Simulation summary

Q: What does PBE0-D3(BJ)/SMD//B3LYP-D4 give for Ge–Se bond cleavage in GeH₂(OH)-SeGeH₃ (a cluster model of GeSe) by HBr in aqueous solution (with 3 extra waters treated explicitly, 1 mol L⁻¹ preassembled etchant, direct pathway involving no adduct) (remark: this method missed its lab check; the vibrations don't confirm a saddle)?
A: The ΔG_TS vs. isolated reactants (Ge–Br formation + Ge–Se scission, T = 25 °C) is 63.8 kJ mol⁻¹.